the C_Si–H complex near the interface between SiO2 and the polar faces of 4H-SiC (3.8 Å into the 4H-SiC from interface 2, the C face, (000-1), of 4H-SiC against SiO2) was studied in hybrid DFT (HSE06) (remark: one site in one model; the passivant doesn't stay bonded at the defect), where its net spin moment, q = 0 equals 1 Bohr magnetons and its Hirshfeld spin moment of the C atom carrying the most spin, charge state 0 equals 0.44 Bohr magnetons.